Calculated properties

1. ordered Ge0.5Si0.5O2 in P2, no. 3: DFT-PBEsol formation enthalpy -2.3 eV/atom
2. SiO2 in I41/amd: TPSS (remark: doubtful: it includes the strain energy of another functional's geometry) formation enthalpy -2.7 eV/atom [lab value: SiO2 (alpha quartz, P3121): formation enthalpy = -910.94 kJ/mol, or -3.1471 eV/atom]
3. Zr6AlSiC4 in P-6m2, no. 187: DFT-PBE formation enthalpy -0.8 eV/atom
4. K3NiSi4 in Pmmn, no. 59: DFT-PBE formation enthalpy -0.1 eV/atom
5. GaTeCl, isolated sheet: DFT-r2SCAN formation enthalpy -0.8 eV/atom
6. CuCrO3 in Cc, no. 9: PBE+U formation enthalpy -1.4 eV/atom
7. Sr2HfZrO6 in P4/mmm, no. 123: vdW-DF-C09 formation enthalpy -3.7 eV/atom
8. Mo3NbS8 in P-6m2, no. 187: r2SCAN+rVV10 (remark: doubtful: it includes the strain energy of another functional's geometry) formation enthalpy -1.1 eV/atom
9. Ga5NP4 in R3m: LAK (remark: doubtful: it includes the strain energy of another functional's geometry) formation enthalpy -0.4 eV/atom
10. Ge3Hf3N8 in Pm, no. 6: PET-OMat-S+D3(BJ) (machine-learned potential) formation enthalpy -0.8 eV/atom
11. CsNaPb2Cl6 in P4/mmm, no. 123: DFT-PBEsol formation enthalpy -1.4 eV/atom
12. ordered MoSe0.5Te1.5 in P3m1, no. 156: LAK (remark: doubtful: it includes the strain energy of another functional's geometry) formation enthalpy -0.3 eV/atom
13. ZrSnSe4, sheet: SevenNet-l3i5 (machine-learned potential) formation enthalpy -0.8 eV/atom
14. Bi2O2Te in I4/mmm: MACE-MPA-0 (machine-learned potential) formation enthalpy -1.0 eV/atom
15. GaAlP2 in R3m: PET-OMAD-S (machine-learned potential) formation enthalpy -0.3 eV/atom
16. Pb2BiTaO6 in P4/mmm, no. 123: DFT-r2SCAN formation enthalpy -1.7 eV/atom
17. GaB3As4 in R3m: DFT-PBE formation enthalpy 0.1 eV/atom
18. MgZn4CdTe6 in C2, no. 5: rSCAN (remark: doubtful: it includes the strain energy of another functional's geometry) formation enthalpy -0.6 eV/atom
19. beta-Sn3N4 in P63/m: DFT (LDA) formation enthalpy 0.0 eV/atom
20. Sr2ZrTiO6 in P4/mmm, no. 123: TPSS formation enthalpy -3.3 eV/atom
21. B2NP in P-6m2, no. 187: MACE-MPA-0 (machine-learned potential) (remark: doubtful: it includes the strain energy of another functional's geometry) formation enthalpy 0.1 eV/atom
22. V3Mo2B in P4_132, no. 213: DFT-PBE formation enthalpy 0.0 eV/atom
23. TiSn3S8 in P-3m1, no. 164: PBE+D3(BJ) formation enthalpy -0.7 eV/atom
24. Li2Nb3S6Te in Amm2, no. 38: PET-OMAD-S (machine-learned potential) formation enthalpy -1.2 eV/atom